Simulation summary

monoclinic P21/c phase of ZrO2 with 12.5% of its cations replaced by La, one adjacent cation plane after another along the c axis of the polar phase, and 3.12% of its O atoms removed for charge neutrality, no applied stress or strain, modeled with a Zr28La4O62 cell by r2SCAN => one third of the trace of the static dielectric tensor at fixed strain 22.8, smallest principal component of the clamped static dielectric tensor 19.5, intermediate principal clamped static permittivity ε^S 23.7, largest principal static dielectric constant at fixed strain 25.0
the reaction CNHC* → CNC* + H* on Ni(111) by harmonic transition-state theory on optB88-vdW//rev-vdW-DF2 (remark: the same calculation in rev-vdW-DF2 missed its lab check on barriers) => log10 of the forward rate constant in s⁻¹ at 200 °C 1.1, log10 of the forward rate constant in s⁻¹ at 300 °C 3.2, log10 of the forward rate constant in s⁻¹ at 400 °C 4.7, common logarithm of the rate constant of the back reaction in s⁻¹ per site, at 300 °C and unit coverages 0.4
clean (10-10) surface of wurtzite ZnO by r2SCAN ΔSCF on r2SCAN+rVV10 geometries (remark: its calibration, in a metal, may not carry over) => vacuum-referenced Zn 2p3/2 XPS binding energy of the interior component at a depth of roughly 5 Å (calibrated to a single measured peak) 1026.10 eV
tetragonal ZrO2 (P42/nmc), pinned to the (011) surface mesh of the polar phase at 0% biaxial strain, own lowest-energy film orientation by r2SCAN (remark: the same calculation in r2SCAN+rVV10 missed its lab check) => one third of the trace of the static dielectric tensor at fixed strain 61.5, static relative permittivity perpendicular to the film plane, strain held fixed, 4-fold axis lying in the plane 85.5, smallest principal component of the clamped static dielectric tensor 17.7, intermediate principal clamped static permittivity ε^S 81.5, largest principal static dielectric constant at fixed strain 85.5
hydrogen loss from adsorbed SiH2N(CH3)2 (SiH2N(CH3)2* → SiHN(CH3)2* + H*) on the Ni/Si-terminated NiSi(010) slab with bulk axes b < a < c by harmonic transition-state theory on RPBE//rev-vdW-DF2 => log10 of the forward rate constant in s⁻¹ at 200 °C 11.8, log10 of the forward rate constant in s⁻¹ at 300 °C 12.1, log10 of the forward rate constant in s⁻¹ at 400 °C 12.3, common logarithm of the rate constant of the back reaction in s⁻¹ per site, at 300 °C and unit coverages 8.0
α-aluminum oxide [R-3c, no. 167], W-for-Al substitution by DD-RSH-CAM (remark: this charge state isn't settled) => distance between W and its nearest neighbor O in the +3 charge state 1.81 Å, W displacement from the ideal lattice site, charge state +3 0.01 Å, distance between W and its nearest neighbor O in the +2 charge state 1.83 Å, W displacement from the ideal lattice site, charge state +2 0.04 Å, distance between W and its nearest neighbor O in the +1 charge state 1.96 Å, W displacement from the ideal lattice site, charge state +1 0.01 Å
amorphous 5:1:3 indium-gallium-zinc oxide, O atom (neighbours Ga at 1.83 Å (which has 4 O), Zn at 1.92 Å (4 O), In at 2.12 Å (5 O)), pristine, quenched model 2, 1 eV broadening, energies calibrated against the measured ZnO peak by LAK with a full core hole on r2SCAN geometries (remark: such values missed their lab check; a learned potential made the glass) => O K-edge onset energy (σ = 0.25 Mb) 531.92 eV, center of gravity of the O K-edge absorption from 528 to 548 eV 538.66 eV, location of the 1st of 3 maxima in the O K-edge absorption cross-section 535.9 eV, energy of the 2nd of 3 maxima in the oxygen K-edge X-ray absorption spectrum 538.4 eV, energy of the 3rd of 3 peaks in the O K-edge XAS spectrum 545.6 eV
α-quartz silica, interstitial Li atom, N↑ − N↓ equivalent to 1 μB at q = 0 and 0 μB at q = -1 by r2SCAN (remark: one charge is never the lowest (negative U); such energies were too low in their lab check) => vertical electron photoionization energy of the defect in charge state -1 3.48 eV, vertical photoluminescence energy for hole capture at charge -1 3.13 eV